First-principles data

[WC] hexagonal ordered Ba0.75Ca0.25(11-20) surface [P-6m2], 4.2 Å slab (remark: doubtful: a label or description may not fit the structure that was computed): density of states within about 0.2 eV of the Fermi level = 2.041 states/eV per atom
[GGA-PBEsol] Pd3Al [I4/mcm], (101) surface, 6.7 Å film: density of states within about 0.2 eV of the Fermi level = 0.543 states/eV per atom
[r2SCAN meta-GGA] monoclinic IrSi(010) surface [P21/c], 20.5 Å slab: density of states within about 0.2 eV of the Fermi level = 0.179 states/eV per atom
[HSE06 hybrid DFT] MoCu [P4/mmm]: density of states within about 0.2 eV of the Fermi level = 0.595 states/eV per atom, mean Fermi velocity = 6.596 10⁵ m/s
[r2SCAN meta-GGA] Sr3Au2Ge2, (001) film, about 14 Å thick (on the ordered crystal's own axes): density of states within about 0.2 eV of the Fermi level = 0.790 states/eV per atom
[GGA-PBEsol] trigonal CaZn2Bi2 [P-3m1]: density of states within about 0.2 eV of the Fermi level = 0.075 states/eV per atom
[HSE06 hybrid DFT] orthorhombic Ag5Cu4(010) surface [Fmm2], 11.8 Å slab: density of states within about 0.2 eV of the Fermi level = 0.261 states/eV per atom
[r2SCAN+SOC] cubic Ti3Ru(110) surface [Fm-3m], 4.4 Å slab: density of states within about 0.2 eV of the Fermi level = 1.115 states/eV per atom, largest spin moment on one atom = 1.232 μB, largest orbital moment on one atom, in size = 0.019 μB
[GGA-PBEsol] monoclinic BaSbAs [P21/m] (remark: doubtful): density of states within about 0.2 eV of the Fermi level = 0.310 states/eV per atom
[GGA-PBEsol] monoclinic Ti4TaRu(010) surface [C2/m], 8.9 Å slab: density of states within about 0.2 eV of the Fermi level = 1.316 states/eV per atom
[DFT-LDA] CuZn3Ga [Cmcm], (010) surface, 17.2 Å film: density of states within about 0.2 eV of the Fermi level = 0.265 states/eV per atom
[vdW-DF3-opt2] tetragonal MgPt2Al(100) surface [I4/mmm], 10.2 Å slab: density of states within about 0.2 eV of the Fermi level = 0.422 states/eV per atom
[rVV10] trigonal Ta2NiS4 [P-3m1]: density of states within about 0.2 eV of the Fermi level = 0.537 states/eV per atom, spin polarisation near the Fermi level = 26.28 %, largest spin moment on one atom = 0.448 μB, magnetocrystalline anisotropy (positive for an easy axis) = -0.030 meV/atom, magnetocrystalline anisotropy per volume (positive for an easy axis) = -0.280 MJ/m³, orbital moment of the most magnetic element = 0.043 μB
[r2SCAN+D3(BJ)] tetragonal CaAlSi [I41md]: density of states within about 0.2 eV of the Fermi level = 0.326 states/eV per atom
[GGA-PBEsol] hexagonal Hf2ZnC(10-10) surface [P63/mmc], 5.6 Å slab: density of states within about 0.2 eV of the Fermi level = 0.808 states/eV per atom
[r2SCAN meta-GGA] cubic In3Sn(111) surface [Pm-3m], 10.8 Å slab (remark: doubtful): density of states within about 0.2 eV of the Fermi level = 0.497 states/eV per atom
[r2SCAN meta-GGA] hexagonal ScOsGe(10-10) surface [P-62m], 12.0 Å slab: density of states within about 0.2 eV of the Fermi level = 0.426 states/eV per atom
[HSE06 hybrid DFT] tetragonal Sc3PdO(100) surface [I4/mcm], 9.0 Å slab: density of states within about 0.2 eV of the Fermi level = 0.558 states/eV per atom
[r2SCAN+SOC] HfRuSb [F-43m], (110) surface, 17.7 Å film: density of states within about 0.2 eV of the Fermi level = 0.991 states/eV per atom
[DFT-LDA] Ga2Al3O8 [C2/m], (100) surface, 4.5 Å film: density of states within about 0.2 eV of the Fermi level = 0.748 states/eV per atom
[rev-vdW-DF2+U] rutile CrO2(100) surface [P42/mnm], 4.4 Å slab: density of states within about 0.2 eV of the Fermi level = 0.151 states/eV per atom, spin polarisation near the Fermi level = 100 %, largest spin moment on one atom = 2.460 μB
[r2SCAN meta-GGA] MnPtAl [P63/mmc], (11-20) surface, 6.4 Å film: density of states within about 0.2 eV of the Fermi level = 0.492 states/eV per atom, spin polarisation near the Fermi level = -29.89 %, largest spin moment on one atom = 4.016 μB
[DFT-LDA] Pt5B2 [C2/c], (110) surface, 9.0 Å film: density of states within about 0.2 eV of the Fermi level = 0.395 states/eV per atom
[WC] orthorhombic Co2N(100) surface [Pnnm], 10.6 Å slab (remark: doubtful: the average over energy may be far from the value at the Fermi level itself, and can even change the other way): density of states within about 0.2 eV of the Fermi level = 0.993 states/eV per atom
[HSE06 hybrid DFT] Ir3Zn [P-6m2]: density of states within about 0.2 eV of the Fermi level = 0.663 states/eV per atom, mean Fermi velocity = 5.278 10⁵ m/s
[r2SCAN meta-GGA] trigonal BaYPd2Ga2(11-20) surface [P-3m1], 6.8 Å slab: density of states within about 0.2 eV of the Fermi level = 0.873 states/eV per atom
[rMS-RPBEl] Ru2CuAl3, slab cut parallel to the (010) plane, ~12 Å thick ({110} of the parent cubic lattice), outermost Ru replaced by Ir: density of states within about 0.2 eV of the Fermi level = 0.357 states/eV per atom
[HSE06 hybrid DFT] tetragonal ZrTiPd(110) surface [P4/mmm], 9.0 Å slab: density of states within about 0.2 eV of the Fermi level = 0.705 states/eV per atom
[r2SCAN meta-GGA] tetragonal NbAu(110) surface [P4/mmm], 12.0 Å slab: density of states within about 0.2 eV of the Fermi level = 0.854 states/eV per atom
[r2SCAN meta-GGA] rhombohedral Ag3Ga2(10-11) surface [R-3], 12.0 Å slab (remark: doubtful): density of states within about 0.2 eV of the Fermi level = 0.285 states/eV per atom
[r2SCAN+rVV10] rhombohedral SrNiSi2(10-10) surface [R-3m], 6.7 Å slab (remark: doubtful): density of states within about 0.2 eV of the Fermi level = 0.518 states/eV per atom
[GAM] B19 NbPt(100) surface, 4.6 Å slab: density of states within about 0.2 eV of the Fermi level = 1.469 states/eV per atom